Calculated properties

[RPBE] Ta-Au compound TaAu5 [#123], (001) surface plane: adsorption energy of O by RPBE = 2.666 eV, adsorption energy of OOH by RPBE = 4.39 eV, adsorption energy of O less that of OOH by RPBE = -1.72 eV
[RPBE] erbium copper silicide Er2Cu3Si [#25]: adsorption energy of O by RPBE = -2.16 eV, adsorption energy of CO by RPBE = -1.11 eV, adsorption energy of O less that of CO by RPBE = -1.04 eV
[RPBE] scandium tantalum carbide ScTaC2 [#166], (10-14) surface plane: adsorption energy of O by RPBE = -0.252 eV
[RPBE] Fe-Co compound Fe5Co [#65], (010) surface plane: adsorption energy of O by RPBE = -0.659 eV
[RPBE] molybdenum selenide Mo3Se4 [#148], (10-11) surface plane: adsorption energy of O by RPBE = 0.48 eV, adsorption energy of CO by RPBE = -1.12 eV, adsorption energy of O less that of CO by RPBE = 1.60 eV
[RPBE] chalcopyrite copper gallium ditelluride(110) surface (remark: relaxed again to a volume 12% larger than its try's): adsorption energy of O by RPBE = 1.45 eV, adsorption energy of CO by RPBE = -0.44 eV, adsorption energy of O less that of CO by RPBE = 1.89 eV
[RPBE] Fe2AlB2 MAB phase(010) surface, slab: large: adsorption energy of O by RPBE = -1.389 eV
[RPBE] Ti-Mo-Co compound Ti4MoCo [#65], (010) surface plane: adsorption energy of O by RPBE = -2.65 eV, adsorption energy of CO by RPBE = -3.16 eV, adsorption energy of O less that of CO by RPBE = 0.51 eV
[RPBE] Fe3ZnB2 [C2/m], (001) surface: adsorption energy of O by RPBE = -0.534 eV
[RPBE] scandium tantalum carbide ScTa5C5 [#8], (131) surface plane, slab: large: adsorption energy of O by RPBE = -1.442 eV
[RPBE] C11b TaNi2(110) surface: adsorption energy of O by RPBE = -0.796 eV, adsorption energy of OOH by RPBE = 2.36 eV, adsorption energy of O less that of OOH by RPBE = -3.15 eV
[RPBE] silver bismuth sulfide AgBi6S9 [#12], (203) surface plane (remark: relaxed again to a volume 11% larger than its try's): adsorption energy of O by RPBE = 0.37 eV, adsorption energy of CO by RPBE = -0.05 eV, adsorption energy of O less that of CO by RPBE = 0.41 eV
[RPBE] Tl2Ir2O7 [Fd-3m], (111) surface: adsorption energy of O by RPBE = 1.61 eV, adsorption energy of Cl by RPBE = -0.66 eV, adsorption energy of O less that of Cl by RPBE = 2.27 eV
[RPBE] calcium aluminum germanide CaAl2Ge2 [#139], (001) surface plane: adsorption energy of O by RPBE = -0.312 eV
[RPBE] strontium bismuth oxide Sr6BiO8 [#225], (100) surface plane: adsorption energy of O by RPBE = 1.84 eV
[RPBE] barium palladium arsenide Ba2Pd8As [#38], (010) surface plane: adsorption energy of O by RPBE = 0.30 eV, adsorption energy of C by RPBE = 2.84 eV, adsorption energy of C less that of O by RPBE = 2.541 eV
[RPBE] palladium telluride Pd7Te [#225], (111) surface plane: adsorption energy of O by RPBE = 1.614 eV, adsorption energy of OOH by RPBE = 4.04 eV, adsorption energy of O less that of OOH by RPBE = -2.43 eV
[RPBE] erbium palladium germanide ErPd2Ge [#62] (remark: −1.38 eV on another face): adsorption energy of O by RPBE = -0.59 eV
[RPBE] Cd2GeP4(001) surface [#62]: adsorption energy of O by RPBE = 0.18 eV, adsorption energy of CO by RPBE = -0.04 eV, adsorption energy of O less that of CO by RPBE = 0.23 eV
[RPBE] Fe-Ni compound FeNi2 [#71], (110) surface plane: adsorption energy of O by RPBE = 0.037 eV
[RPBE] Fe-Ga compound Fe5Ga3 [#65], (221) surface plane: adsorption energy of O by RPBE = -0.18 eV, adsorption energy of C by RPBE = 2.21 eV, adsorption energy of C less that of O by RPBE = 2.395 eV
[RPBE] Sr-Pt-Cu compound Sr2Pt5Cu5 [#65], slab: large (remark: −0.82 eV on another face): adsorption energy of O by RPBE = -0.53 eV
[RPBE] Ag-Au-Zn compound Ag5Au5Zn2 [#12] (remark: +0.72 eV on another face): adsorption energy of O by RPBE = 1.13 eV
[RPBE] TaNb8 [I4/mmm], (110) surface: adsorption energy of O by RPBE = -2.056 eV
[RPBE] Mn-Fe-Ga compound Mn3Fe3Ga2 [#47], (112) surface plane: adsorption energy of O by RPBE = -0.858 eV
[RPBE] LiSb2Te4(0001) surface [#166]: adsorption energy of O by RPBE = 2.03 eV, adsorption energy of CO by RPBE = -0.01 eV, adsorption energy of O less that of CO by RPBE = 2.04 eV
[RPBE] Pd2Te [Pnma], (011) surface, slab: large: adsorption energy of O by RPBE = 2.19 eV
[RPBE] PuNi3-type NdIr3(0001) surface: adsorption energy of O by RPBE = -0.91 eV, adsorption energy of N by RPBE = -0.62 eV, adsorption energy of N less that of O by RPBE = 0.291 eV
[RPBE] Pd5SbSe(001) surface [#123]: adsorption energy of O by RPBE = 2.535 eV, adsorption energy of OOH by RPBE = 4.35 eV, adsorption energy of O less that of OOH by RPBE = -1.82 eV
[RPBE] titanium tantalum carbide TiTaC2 [#166], (10-14) surface plane, slab: large: adsorption energy of O by RPBE = 0.59 eV
[RPBE] yttrium tantalum silicide Y2Ta3Si4 [#14], (110) surface plane, slab: large: adsorption energy of O by RPBE = -2.501 eV
[RPBE] CaPtCu4 [P-6m2], (10-10) surface: adsorption energy of O by RPBE = -0.862 eV, adsorption energy of OOH by RPBE = 3.81 eV, adsorption energy of O less that of OOH by RPBE = -4.68 eV